Computed values

Formula	Space group	Case	Theory	Remark	Result
bare (010) surface of NiSi (space group Pnma, b < a and b < c)	-	C atom (bonded to 3 H and C; one of 4 alike) of intact adsorbed SiH3(NiPr2), 0.89 nm⁻² coverage	RPBE ΔSCF on r2SCAN+rVV10 geometries	its lab check passed, but had no case like this; the thin slab distorts; the surface is metastable, as it has a lower form	binding energy of the C 1s photoemission line (zero at the Fermi level, calibrated using one measured line) 284.67 eV
monoclinic ZrO2	P21/c	Au migration by the interstitial mechanism, path: the lowest for long-range travel within one plane, charge +3	HSE06	not checked against measurements	migration energy ΔE_m 3.68 eV